DFT results

face-centered cubic Co, Be_Co; RPBE (remark: this method missed its lab check); isotropic principal value of the elastic dipole (positive if it expands the crystal) -3.5 eV
zincblende ZnS, Cr_Zn, lowest-energy configuration for each charge state; HSE06 (remark: not checked against measurements); isotropic principal value of the elastic dipole (positive if it expands the crystal) (charge -1, Fermi level at the valence band top) 1.7 eV
zincblende GaSb [F-43m], Sb_Ga, lowest-energy configuration for each charge state; DD-r2SCAN (remark: not checked against measurements); isotropic principal value of the elastic dipole (positive if it expands the crystal) (charge +2, Fermi level at the valence band top) 7.3 eV
cubic BAs [F-43m], Ge_B, lowest-energy configuration for each charge state; HSE06 (remark: not checked against measurements); isotropic principal value of the elastic dipole (positive if it expands the crystal) (charge +1, Fermi level at the valence band top) 14.7 eV